Computed values

| Crystal | Symmetry | Functional | net spin moment [Bohr magnetons per atom] |
|---|---|---|---|
| tetragonal CsLi2I3 | No. 115 | DFT (r2SCAN) | 0.00 |
| trigonal Cu6I5Cl | No. 156 | r2SCAN+rVV10 | 0.00 |
| cubic ReGa4 | No. 229 | DFT (r2SCAN) | 0.00 |
| hexagonal WRe2B3 | No. 189 | DFT (r2SCAN) | 0.00 |
| rhombohedral AgCr2S3Cl | No. 166 | DFT (PBE) | 0.86 |
| monoclinic Be5P4N10 | No. 8 | DFT (PBE) | 0.00 |
| triclinic TaSi2PN6 | No. 2 | DFT (r2SCAN) | 0.00 |
| orthorhombic Au5S2Br | No. 67 | r2SCAN+rVV10 | 0.00 |